Calculated properties

Task: estimate the RPBE result for an O interstitial defect (Oᵢ) in α-elemental tantalum (in the lowest-energy configuration along its migration path) (remark: the same calculation in PBEsol missed its lab check).
Answer: lowest eigenvalue of the elastic dipole tensor (positive for lattice expansion) 5.4 eV, intermediate eigenvalue of the elastic dipole tensor (positive for lattice expansion) 5.4 eV and elastic dipole tensor, max. principal value (> 0 for expansion) 12.9 eV

Task: estimate the DFT (r2SCAN) result for Al on the W site at the coincidence interface between tetragonal WSi₂(110) and Ti-terminated TiN(111) (solute coverage 1 atom per 0.71 nm², 4:9 coincidence cell, 0.2° rotation, TiN strained 1.2% and 0.4%) (remark: not checked against measurements; an idealized interface, with no sites tried inside the TiN).
Answer: energy of the solute at its most stable segregation site minus that on a substitutional site in bulk WSi₂ -2.48 eV

Task: estimate the hybrid DFT (HSE06) result for As on Si's site next to C on Si's site in diamond cubic Si (Fd-3m) (in its lowest form at each charge) (remark: the pair may not be bound).
Answer: defect level E(0/-1) − E_v, hydrostatic strain with ΔV/V₀ = -1.5% 0.888 eV, defect level E(0/-1) − E_v, hydrostatic strain with ΔV/V₀ = +1.5% 0.895 eV, thermodynamic transition level 0/-1 above the valence band edge for -2% biaxial strain on (001), in the most stable defect orientation 0.776 eV, thermodynamic transition level 0/-1 above the valence band edge for +2% biaxial strain on (001), in the most stable defect orientation 0.717 eV, (0/-1) charge transition level above the VBM at -1% strain under uniaxial stress along [110], most favorable defect orientation 0.797 eV and (0/-1) charge transition level above the VBM at +1% strain under uniaxial stress along [110], most favorable defect orientation 0.833 eV

Q: What does DFT (r2SCAN) give for an In atom (neighbours O at 2.08, 2.08, 2.15 and 2.20 Å; H at 1.82 Å; nearest metal In at 3.17 Å; 1.82 Å from the defect) at interstitial H (charge -1; as H on metal; nearest metals In at 1.8 Å, Ga at 2.7 Å, Zn at 2.9 Å, Ga at 2.9 Å and In at 2.9 Å) in amorphous InGaZnO₄ quenched at 3 K/ps (remark: not checked against measurements; a learned potential made the glass; usually not the lowest form at this charge; includes a lasting rearrangement of the glass; without the cell's charged background, about 0.2 eV higher per unit of positive charge; with the core hole its sign may differ)?
A: The initial-state In 1s binding energy relative to the average for indium in the defect-free film is -0.11 eV and the initial-state chemical shift of the In 1s XPS binding energy from the same atom's defect-free value is -0.13 eV.

Q: What does DFT (r2SCAN) give for the basal Shockley partial with an angle of 30° between its Burgers vector and line direction in carborundum (P6₃mc) (4H polytype, Burgers vector 1/3⟨1-100⟩, line along ⟨11-20⟩, glide plane (0001), core structure: glide set, with its core atoms paired along the line, dipole array with cores 17 Å apart) (remark: not checked against measurements)?
A: The minimum bond angle at the C core is 89 °, the largest bond angle in the C core is 128 °, the (ΔV/V_bulk)_min of the atomic Voronoi cells at the C core is -5.3 % and the max[(V_Voronoi − V_bulk)/V_bulk] over atoms at the C core is 11.6 %.

Q: What does DFT (r2SCAN) give for the metal atom (of those within 4 Å) whose 1s level changes most at interstitial H (charge +1) in amorphous In-Zn oxide (In:Zn = 1:2) (remark: such values missed their lab check, which had only other elements; a learned potential made the glass)?
A: The unsigned ¹¹⁵In QCC (C_Q), avg. of 4 In sites is 219 MHz, the ¹¹⁵In C_Q magnitude (min. of 4 In sites) is 159 MHz, the magnitude of the ¹¹⁵In NQCC C_Q, highest of 4 In-occupied sites is 285 MHz and the site-to-site variation in the absolute ¹¹⁵In quadrupole coupling constant C_Q (1σ, 4 indium sites) is 70 MHz.

Q: What does r2SCAN+rVV10 give for thiophene adsorbed on hydroxylated α-Al2O3(0001), with 15.3 bridging OH per nm² (undissociated, 0.73 molecules/nm²) (remark: not checked against measurements)?
A: The adsorption energy (negative if bound) is -0.49 eV.

Task: estimate the RPBE//rev-vdW-DF2 result for the bond scission of adsorbed CH₂CHCCH that gives CH₂CHCC* and H* on molybdenum (321) (remark: not checked against measurements).
Answer: ΔE_rxn (species adsorbed separately) -0.15 eV

Q: What does DFT (PBEsol) give for polar orthorhombic (Pca21) ZrO2 with Gd on 6.25% of the cation sites and compensating vacancies on 1.56% of the O sites ((111) film at +2% biaxial strain, one quasi-random Zr30Gd2O63 cell, single domain, axis 1 the long one and 3 along the polarization as counted from fluorite) (remark: not checked against measurements)?
A: The second-order elastic constant C44 is 63 GPa, the second-order elastic constant C55 is 49 GPa and the second-order elastic constant C66 is 84 GPa.

Q: What does detailed balance with unit sticking on rev-vdW-DF2 give for CH2NH adsorbed on W(110) (remark: this method missed its lab check on binding energies)?
A: The base-10 logarithm of the desorption rate constant in s⁻¹ at 200 °C is -12.0, the base-10 logarithm of the desorption rate constant in s⁻¹ at 300 °C is -6.9 and the base-10 logarithm of the desorption rate constant in s⁻¹ at 400 °C is -3.3.

Q: What does transition-state theory on optB88-vdW//r2SCAN+rVV10 give for the reaction N-H* + SiCl4 → N-SiCl3* + HCl on amorphous Si₃N₄ with 4.3×10¹⁴ cm⁻² NH₂ and 4.3×10¹⁴ cm⁻² NH (1.16 nm² surface unit cell, gas-phase pressure of 10 Pa) (remark: not checked against measurements; its edge-sharing tetrahedra may be unusually reactive; one patch of a glass that a learned potential made; the adsorbed by-product has given its proton to another atom; the slab has a lower form)?
A: The E_a for desorption of the gaseous product (Arrhenius, 250 °C) is 1.15 eV and the log10 k_des (k_des in s⁻¹) for the gaseous product at 250 °C is 5.1.

Task: estimate the HSE06 (relaxed in HSE06) result for a substitutional fluorine impurity (F_O) in amorphous Ga₂O₃ (O site originally coordinated by three Ga at 1.82, 1.84 and 1.89 Å, Fermi level at the CBM, relative to ½F₂ and ½O₂) (remark: a learned potential made the glass; not checked against measurements; one site in one model; the ion has left its site, so it's more like an interstitial near a neutral vacancy).
Answer: formation energy of the defect in the -1 charge state 0.65 eV

Q: What does DD-PBE0 on r2SCAN+rVV10 geometries give for rutile TiO₂ with 4 Ti replaced by Al and 2 oxygen vacancies in a supercell of 12 formula units (one quasi-random cell, stress-free, space group Pm) (remark: not checked against measurements)?
A: The calculated bandgap is 3.80 eV.

Task: estimate the HSE06+D3(BJ)//r2SCAN+rVV10 result for a supported Mo6 cluster on SiO₂(101) in the α-cristobalite phase (NH₂ density 4.9 nm⁻²) (lowest-energy structure found, unreacted with the surface) (remark: the same calculation in r2SCAN+rVV10 missed its lab check; may include a change of the surface itself; rests on an intact structure that is metastable against reacting with the surface; the program warned about an electronic state; the surface is metastable, as it has a lower form).
Answer: E_b/n relative to isolated adatoms (positive = attractive) 2.22 eV

Task: estimate the DFT (r2SCAN) result for an H at an O vacancy site in amorphous In Zn oxide with In and Zn in the atomic ratio 1:1 (q = -1, H–Zn = 1.67 Å, H–In = 1.91 Å, nearest O at 2.51 Å from H) (remark: a learned potential made the glass; this method's wavenumbers just missed their lab check).
Answer: harmonic ν_max of H 1384 cm⁻¹ and Bader charge of H -0.41 e

Task: estimate the DFT (r2SCAN) result for Ta-site Sn in amorphous Ta₃₆Si₁₄N₅₀ (mean value over the sites sampled) (remark: a learned potential made the glass).
Answer: Bader charge of Sn 1.16 e, Sn Bader volume 14.8 Å3, m_Sn 0.0 μ_B and d_min(Sn–X), X = any neighbouring atom 2.15 Å

Q: What does LAK on r2SCAN geometries give for a Zn atom (bonded to 4 O; 3.86 Å from the defect) at an O vacancy holding one H (charge -1; as H on metal; the missing O was bonded to 1 In and 3 Zn; nearest metals Zn at 1.8 Å, Zn at 2.2 Å, In at 2.3 Å, Zn at 2.5 Å and Zn at 3.1 Å) in non-crystalline In-Zn oxide of metal composition In:Zn = 1:5 (remark: such values missed their lab check; a learned potential made the glass; it may ionize in a larger cell; metals trap two of the electrons, and in HSE06 such forms are almost never as stable as charge +1)?
A: The ⁶⁷Zn NMR quadrupolar coupling parameter C_Q is -22.1 MHz.

Q: What does transition-state theory on rev-vdW-DF2//r2SCAN+rVV10 (no better than guessing on published processes) give for the initial uptake of bis(cyclopentadienyl)ruthenium after the inhibitor bis(dimethylamino)dimethylsilane (100 Pa; a layer with a one-molecule gap in each cell wherever it stays, which leaves SiOCH with none) on clean Ru(0001) vs. SiOCH modelled as methylated a-SiO₂ with 2.8 Si-CH₃/nm² and 1.4 OH/nm² (precursor partial pressure 10 Pa) (remark: this method missed its lab check on sticking probabilities; first steps on ideal surfaces, not a film's selectivity; one patch of a glass that a learned potential made; the slab may have a lower form; this approach missed its lab check on selectivity; uptake on Ru(0001) is rough; uptake on SiOCH may be too low)?
A: The log10 of the uptake rate ratio of Ru(0001) to SiOCH at 150 °C is 22.7, the log10 of the uptake rate ratio of Ru(0001) to SiOCH at 250 °C is 18.1 and the log10 of the uptake rate ratio of Ru(0001) to SiOCH at 350 °C is 15.0.

Task: estimate the r2SCAN on HSE06 geometries result for a H interstitial defect next to a La substitutional on Hf (Hᵢ–La_Hf) in monoclinic hafnium(IV) oxide (charge +1, spin 1/2, about C1 symmetry, nucleus: Hf with 7 O at 2.03 to 2.23 Å, 3.1 Å from the atom with the most spin).
Answer: Voronoi spin population of the atom -0.004 electrons

Q: What does DFT (r2SCAN) give for an O atom (bonded to 4 In; 3.95 Å from the defect) at an O vacancy holding one H (charge +1; as H on metal; the missing O was bonded to 4 In; nearest metals In at 2.0 Å, In at 2.5 Å, In at 2.6 Å, In at 3.0 Å and In at 3.7 Å) in amorphous In2O3 (remark: such values missed their lab check; a learned potential made the glass; the sign means little, as η is near 1)?
A: The C_Q (e²qQ/h) of ¹⁷O is -1.93 MHz and the asymmetry parameter of the nuclear quadrupole interaction is 0.97.

Task: estimate the PBEsol ΔSCF on HSE06 geometries result for an O atom (bonded to 2 Si at 1.60 to 1.65 Å with an angle of 129°; 3.4 Å from the defect's centre; 1.4 Å into the amorphous SiO2 from the interface) at a Si dangling bond (backed by three Si, a model of the Pb1 centre) (charge -1; 0.4 Å into the Si from the interface) in a stack of SiO₂ film on the Si(001) substrate (remark: atoms' shifts narrowly missed their lab check; one small model of the interface).
Answer: O 1s XPS peak shift toward higher binding energy from the average position inside the amorphous SiO₂ before the defect is introduced -1.44 eV, O 1s binding energy shift due to initial-state effects, relative to the line averaged over the interior of the amorphous SiO₂ before the defect is introduced -0.70 eV and core-hole screening part of the oxygen 1s XPS peak shift from the mean position inside the defect-free amorphous SiO₂ layer -0.74 eV

Task: estimate the r2SCAN+rVV10 on rescaled rev-vdW-DF2 geometries result for B substituting for one Si atom at a depth of 4.5 Å in Si-terminated CoSi₂(111) (remark: the same calculation in rev-vdW-DF2 missed its lab check on pure metals; the thin clean slab is slightly more stable with its upper planes slid; a whole plane shifted sideways, so it may depend on the slab's size).
Answer: E_form(B_Si) with respect to BH₃(g) − 3/2 H₂(g) and solid Si 0.56 eV

Task: estimate the DD-PBE0 on HSE06 geometries result for a Ga substitutional on Hf (GaHf) in ordered Hf₀.₅Zr₀.₅O₂ (Pc) (polar orthorhombic phase, Hf and Zr in alternate (001) planes, charge +1, spin 1, about C1 symmetry, nucleus: Zr with 7 O at 2.02 to 2.35 Å, 2.35 Å from the atom with the most spin) (remark: a lower, rearranged state exists; the isotropic part is numerically unsure by about 3 MHz; the isotropic part lacks core polarization).
Answer: isotropic ⁹¹Zr HFCC 4.39 MHz

Q: What does r2SCAN+rVV10 give for a 4-atom Bi cluster on Ru(0001), with a quarter layer of O in hcp hollows (2×2) (lowest flat-lying form) (remark: the slab's magnetism may be an artefact)?
A: The minimum intra-cluster Bi-Bi bond length is 3.19 Å, the nearest-neighbour distance to surface Ru is 2.63 Å, the total Bader charge of the cluster is 0.95 e, the Σm_Hirshfeld over the cluster atoms (spin only) is 0.0 μ_B and the cluster adhesion energy referenced to the unrelaxed gas-phase cluster in its supported shape (positive means bound) is 10.55 eV.